{"compound": "Ti3Pt3Ge2Si", "space_group": "I-4m2", "system": "+4.5% biaxial strain in the (001) plane", "method": "PBE", "hole mass (harmonic mean over directions) [m_e]": 0.654, "energy relative to the unstrained cell [meV/atom]": 38.50, "mean in-plane stress, positive in tension [GPa]": 7.755}
{"compound": "GeO₈Ti₃", "space_group": "R3m, rhombohedral", "system": "+3.6% equibiaxial strain in (0001), other strain components zero", "method": "GFN1-xTB (tight binding)", "remark": "doubtful", "hole mass (harmonic mean over directions) [m_e]": 2.594}
{"compound": "N₄Si₃", "space_group": "Fd3̄m, cubic", "system": "at the lattice parameters of Ge₃N₄", "method": "LDA", "remark": "doubtful", "hole mass (harmonic mean over directions) [m_e]": 0.807}
{"compound": "ordered Ge₀.₅Si₀.₅O₂", "space_group": "C2, monoclinic", "system": "ε_[100] = -0.75%, uniaxial", "method": "PBEsol", "remark": "doubtful", "hole mass (harmonic mean over directions) [m_e]": 4.649}
{"compound": "Se₂W", "system": "free-standing 2D crystal, strained +1% along both in-plane axes", "method": "GFN1-xTB (tight binding)", "hole mass (harmonic mean over directions) [m_e]": 0.795, "energy relative to the unstrained cell [meV/atom]": 2.360, "mean in-plane stress, positive in tension [N/m]": 1.186}
{"compound": "h-BN", "system": "under 1.5 GPa pressure", "method": "LDA", "remark": "doubtful", "hole mass (harmonic mean over directions) [m_e]": 0.860}
{"compound": "SnC", "space_group": "P63mc", "system": "+3% uniaxial strain along [1-100], other dimensions held", "method": "WC", "hole mass (harmonic mean over directions) [m_e]": 0.164, "energy relative to the unstrained cell [meV/atom]": 10.91, "uniaxial stress, positive in tension [GPa]": 6.962}
{"compound": "HgO₄S", "space_group": "F4̄3m, cubic", "method": "r2SCAN+rVV10", "remark": "doubtful", "hole mass (harmonic mean over directions) [m_e]": 5.936}
{"compound": "MnO₃Zr", "space_group": "R3c, rhombohedral", "system": "(0001) biaxial strain, ε = -3%", "method": "r2SCAN", "remark": "doubtful", "hole mass (harmonic mean over directions) [m_e]": 5.527}
{"compound": "alpha-PbO2-type SnO2", "space_group": "Pbcn", "method": "r2SCAN+rVV10", "remark": "doubtful", "hole mass (harmonic mean over directions) [m_e]": 2.185}
{"compound": "AlGa₂InO₆", "space_group": "R3, rhombohedral", "system": "-2.25% strain along [11̄00], no Poisson relaxation", "method": "PBE+D3(BJ)", "remark": "doubtful", "hole mass (harmonic mean over directions) [m_e]": 1.419}
{"compound": "sphalerite SeZn", "system": "(001) biaxial strain, ε = +1.2%", "method": "r2SCAN", "hole mass (harmonic mean over directions) [m_e]": 0.304, "energy relative to the unstrained cell [meV/atom]": 1.360, "mean in-plane stress, positive in tension [GPa]": 0.954, "measured": "unstrained SeZn (F-43m): hole mass 0.6 m_e (density-of-states)"}
{"compound": "Cl₂O₂TiZn", "space_group": "Pmm2, orthorhombic", "method": "PBE+D3(BJ)", "remark": "doubtful", "hole mass (harmonic mean over directions) [m_e]": 1.161}
{"compound": "Cd₃SeTe₂", "space_group": "Imm2, orthorhombic", "system": "+1.5% equibiaxial strain in (010), other strain components zero", "method": "r2SCAN+rVV10", "hole mass (harmonic mean over directions) [m_e]": 0.208, "energy relative to the unstrained cell [meV/atom]": 3.907, "mean in-plane stress, positive in tension [GPa]": 1.454}
{"compound": "GeMg₂O₆Sn", "space_group": "Cc, monoclinic", "system": "(100) biaxial strain, ε = +0.5%", "method": "AM05", "hole mass (harmonic mean over directions) [m_e]": 4.913}
{"compound": "SnSb2Te4", "system": "sheet", "method": "r2SCAN", "hole mass (harmonic mean over directions) [m_e]": 0.167}